DFT results

When the (110) surface plane of Y-Mg-Cu compound YMg<sub>4</sub>Cu [#65] is calculated with r2SCAN, the workfunction is 3.50 eV.

When the NaSc24Sb6N21(0001) surface [No. 162] is calculated with r2SCAN, the workfunction is 1.92 eV.

When the (11-20) surface plane of Nb-Re compound Nb<sub>2</sub>Re [#164] is calculated with r2SCAN, the workfunction is 4.46 eV.

When the Ti<sub>6</sub>O<sub>7</sub>N<sub>3</sub> (010) surface [#8] is calculated with r2SCAN, the workfunction is 3.66 eV.

When the TbYB4(11-24) surface [No. 191] is calculated with r2SCAN+rVV10, the workfunction is 3.16 eV.

We ran r2SCAN on the (10-11) surface plane of Co-Ga compound CoGa<sub>4</sub> [#166] (NSP calculation) and found that its workfunction is 4.41 eV.

When the (001) surface plane of zirconium vanadium manganese germanide (Zr<sub>2</sub>VMnGe<sub>2</sub>) [#115] is calculated with r2SCAN, the workfunction is 3.19 eV.

We ran r2SCAN+rVV10 on the (100) surface of Ba5Sn3O [I4/mcm] and found that its workfunction is 2.35 eV.

When the (131) surface plane of yttrium germanide (YGe<sub>3</sub>) [#63] is calculated with LDA, the workfunction is 4.14 eV.

We ran r2SCAN on the (110) surface of B2 FeRh [Pm-3m] and found that its workfunction is 4.78 eV.

We ran r2SCAN on the (0001) surface plane of mercury aluminum sulfide (HgAl<sub>2</sub>S<sub>3</sub>) [#164] (different surface termination) and found that its workfunction is 4.22 eV.

We ran r2SCAN on the (112) surface of V3B4 [Immm] and found that its workfunction is 4.72 eV.

We ran r2SCAN on the (110) surface of Co2VSi [Fm-3m] and found that its workfunction is 4.65 eV.

When the (017) surface plane of actinium copper silicide (Ac<sub>3</sub>Cu<sub>4</sub>Si<sub>4</sub>) [#71] is calculated with r2SCAN, the workfunction is 3.35 eV.

We ran r2SCAN on the (010) surface of WNiPt [P21/m] (no spin) and found that its workfunction is 5.28 eV.

We ran r2SCAN on the (10-1) surface plane of iridium silicide (Ir<sub>2</sub>Si) [#10] and found that its workfunction is 4.88 eV.

When the (10-14) surface of corundum-type V2O3 [R-3c] is calculated with r2SCAN, the workfunction is 4.36 eV. Experimentally, V2O3 (R-3c) has a work function of 4.9 eV (photoemission spectroscopy).

We ran r2SCAN on the VW<sub>4</sub>Ge<sub>2</sub>Si (110) surface [#140] and found that its workfunction is 4.74 eV.

When the (0001) surface plane of scandium hafnium nitride (ScHfN<sub>2</sub>) [#164] is calculated with r2SCAN, the workfunction is 3.83 eV.

When the (11-20) surface plane of Li-Cu-Al compound LiCuAl [#156] is calculated with r2SCAN, the workfunction is 3.78 eV.

We ran r2SCAN+rVV10 on the (001) surface of In5Te4Se4 [P2/m] and found that its workfunction is 4.86 eV.

When the (110) surface plane of lithium lanthanum palladium boride (LiLaPd<sub>6</sub>B) [#216] is calculated with PBEsol, the workfunction is 3.90 eV.

When the (01-15) surface of LaO [P-3m1] is calculated with r2SCAN+rVV10, the workfunction is 2.56 eV.

When the (331) surface of CoRuGa2 [Fm-3m] is calculated with r2SCAN, the workfunction is 4.64 eV.

We ran r2SCAN on the (001) surface plane of molybdenum germanide (Mo<sub>5</sub>Ge<sub>3</sub>) [#140] and found that its workfunction is 4.32 eV.

When the V-phase Sc<sub>2</sub>AlSi<sub>2</sub> (201) surface is calculated with r2SCAN, the workfunction is 4.04 eV.

When the Ba<sub>3</sub>SiO<sub>4</sub> (301) surface [#140] is calculated with r2SCAN, the workfunction is 2.20 eV.

When the (001) surface plane of scandium hafnium boride (ScHfB<sub>3</sub>) [#63] is calculated with r2SCAN, the workfunction is 3.64 eV.

We ran r2SCAN on the (211) surface plane of titanium platinum nitride (Ti<sub>9</sub>Pt<sub>7</sub>N<sub>2</sub>) [#221] and found that its workfunction is 4.32 eV.

When the (110) surface plane of Fe-Pt compound Fe<sub>2</sub>Pt [#139] is calculated with r2SCAN, the workfunction is 4.83 eV.

When the Ba<sub>2</sub>LaCu<sub>2</sub>TaO<sub>9</sub> (102) surface [#123] is calculated with r2SCAN, the workfunction is 5.29 eV.

We ran r2SCAN on the (011) surface plane of Y-Pd-Cu-Au compound YPd<sub>4</sub>Cu<sub>6</sub>Au<sub>2</sub> [#71] and found that its workfunction is 4.56 eV.